First-principles data

crystal; space group; system; functional; calculated minimum direct energy gap [eV]; experiment
antifluorite Li2Se; -; +1% biaxial strain in the (111) plane; GW (G0W0@PBE); 4.976; -
cubic K3Sb; Fm-3m; -; WC; 0.882; band gap 1.4 eV (cubic, p-type)